First-principles data

crystal  symmetry  system  functional  remark  result
Cu6FeO8  Fm-3m  -  r2SCAN meta-GGA  -  magnetic moment 0.26 Bohr magnetons per atom
NiPdSi  P4/nmm  -  the RPA on formation and cohesion (on r2SCAN's orbitals)  -  ACFDT-RPA formation energy -0.59 eV atom⁻¹; cohesive energy in the random-phase approximation 4.69 eV atom⁻¹
TlBaF5  Pbcm  -  r2SCAN+rVV10  -  magnetic moment 0.00 Bohr magnetons per atom
Sc2Ni3Si (10-12)  P6_3/mmc  non-spin-polarized  r2SCAN meta-GGA  -  γ_surf 1.87 J/m²
CoNi2Zn2P2S2  Amm2  -  r2SCAN+rVV10  the magnetic order is undecided  largest atomic magnetic moment 1.63 μ_B; μ0M 0.00 T; magnitude of the spin polarisation P at the Fermi energy 0.00 %; energy change from FM to the most stable non-FM ordering -4 meV per magnetic atom
Gd2Nb2O7  Fd-3m  double counting: following, bands: r2scan, kelvin: 600  r2SCAN+DMFT at 600 K  -  DMFT magnetic-ion character of the band-edge states (lesser of the two edge values, 0 if there is no gap or a broad band defines it) 0.00 %
BiTiO3  P4mm  -  r2SCAN+U+rVV10  -  volumetric mass density 7.48 g/cm3; formation energy with respect to competing phases 216 meV/atom; electronic DOS g(EF) 0.09 per eV per atom
BaMgCo4P4  P4/mmm  -  r2SCAN+rVV10  the magnetic order is undecided  magnetic moment 0.00 Bohr magnetons per atom